Computed values

ordered Si$_{0.75}$Ge$_{0.25}$S$_{1.5}$Se$_{0.5}$ (#1) by LDA (remark: doubtful: it includes the strain energy of another functional's geometry) => energy of mixing from Si2S3Se and Ge2S3Se in the Cm structure 2.943 meV/atom